| Crystal | Space group | Case | Functional | Remark | Result | measured |
|---|---|---|---|---|---|---|
| Sn₃Ta₂S₂Se₈ | No. 156 | - | r2SCAN+rVV10 | - | density of states within about 0.4 eV of the Fermi energy 0.278 states/eV per atom | - |
| CoCs₂SeSF | No. 8 | - | PBEsol | doubtful: it relaxed to a cell whose proportions differ from the given one's by over 8% | harmonic average of the effective mass of holes over crystal directions 2.620 mₑ; Voigt–Reuss–Hill shear modulus 27.67 GPa; aggregate Young's modulus Y (VRH) 70.54 GPa; C11 95.46 GPa; C12 31.31 GPa | - |
| HfSrS₃ | No. 140 | - | PBEsol | - | calculated E_g^dir 1.279 eV | - |
| CrW₂Se₄Te₂ | No. 156 | (0001) biaxial strain, ε = +0.75% | r2SCAN+rVV10 | - | unit cell dimension a 3.376 angstrom; unit cell dimension c 20.73 angstrom; theoretical density 8.040 g cm⁻³; nearest-neighbor distance averaged over all atoms 2.566 angstrom; shortest center-to-vertex distance in the Cr coordination polyhedron 2.599 angstrom; maximum first-shell bond length around chromium 2.599 angstrom | - |
| Co₃Fe₃Mn₂ | No. 166 | - | MEAM (force field) | without LO-TO splitting | highest phonon wavenumber at q = 0 (without LO–TO splitting) 287 cm⁻¹ | - |
| LaTiP2 | R-3m | - | RPA@r2SCAN | - | formation energy -1.31 eV atom⁻¹ | - |
| NbSr₄Sb₃O₁₄ | No. 8 | (001) biaxial strain, ε = -1% | PBEsol | - | calculated bandgap energy 0.96 eV | - |
| CdPbSe₂ | No. 122 | - | HSE06 | - | theoretical density 5.795 g cm⁻³; nearest-neighbor distance averaged over all atoms 2.748 angstrom; unit cell dimension a 6.567 angstrom; unit cell dimension c 12.69 angstrom; ⟨d_NN⟩ (Pb site, 4-fold coordination) 2.960 angstrom | - |
| COS | No. 160 | - | PBEsol+D3(BJ) | - | formation energy -0.46 eV atom⁻¹ | - |
| CaO | - | biaxially strained by -3.6% in the (110) plane, cell otherwise fixed | HSE06 | - | electron effective mass m* 0.52 mₑ | unstrained CaO (phase not stated): electron mass 0.5 m_e (700 K, Hall mobility) |
| Hg₂Cd₂SeTe₃ | No. 156 | - | MACE-MPA-0 (machine-learned potential) | - | C44 10.41 GPa; ν_H 0.343; polycrystalline P-wave velocity 2.828 km s⁻¹; v_t (polycrystal) 1.383 km s⁻¹; Debye temperature (elastic) 140.8 K | - |
| MgCuLuAs₂ | No. 156 | - | r2SCAN+D3(BJ) | doubtful: it includes the strain energy of another functional's geometry | formation energy -0.93 eV atom⁻¹ | - |
| GaB2As3 | Imm2 | - | PET-MAD-S 1.6 (machine-learned potential) | - | formation energy -0.11 eV atom⁻¹ | - |
| TlBiF₆ | No. 225 | - | HSE06 | - | calculated bandgap energy 3.42 eV | - |
| CuHfSi | No. 62 | - | r²SCAN | - | reflectance at 589 nm 48.80 %; n(589 nm) 3.588; imaginary part of the refractive index at 589 nm 2.643; n(193 nm) 1.957; imaginary part of the refractive index at 193 nm 2.364 | - |
| GdH₃ | No. 194 | (0001) biaxial strain, ε = -1% | r²SCAN | - | magnetic moment per atom 1.75 μ_B/atom | - |
| ScYCs₂Se₄ | No. 164 | (112̄0) biaxial strain, ε = +3.6% | r²SCAN | - | V/N 32.6 Å³ per atom | - |
| Li₆AsBi | No. 187 | - | HSE06 | - | calculated E_g^dir 1.636 eV; harmonic average of the effective mass of holes over crystal directions 0.309 mₑ | - |
| AlZr₃O | No. 63 | biaxially strained by +1.5% in the (001) plane, cell otherwise fixed | PBEsol | - | density of states within about 0.2 eV of the Fermi energy 0.577 states/eV per atom; strain-induced change in total energy 7.690 meV/atom; average of the two in-plane principal stresses (tension taken as positive) 4.719 GPa | - |
| C₃H₆N₈ | No. 2 | - | r2SCAN+D3(BJ) | without LO-TO splitting | highest phonon wavenumber at q = 0 (without LO–TO splitting) 3526 cm⁻¹ | - |
| CaSnO3 | R-3 | -4.5% biaxial strain in the (0001) plane | PBEsol+D3(BJ) | - | calculated E_g^dir 3.751 eV | - |
| Ir₄MnGd₂As₃ | No. 115 | - | PBEsol | without LO-TO splitting | highest phonon wavenumber at q = 0 (without LO–TO splitting) 314 cm⁻¹ | - |
| NbTiMoS6 | P3m1 | -2% biaxial strain in the (0001) plane | r2SCAN+D3(BJ) | doubtful: the average over energy may be far from the value at the Fermi level itself, and can even change the other way | density of states within about 0.2 eV of the Fermi energy 0.385 states/eV per atom | - |
| MgLaNi2Ga2 | P-3m1 | +2.4% biaxial strain in the (0001) plane | vdW-DF3-opt2 | doubtful | strain-induced change in total energy 11.74 meV/atom | - |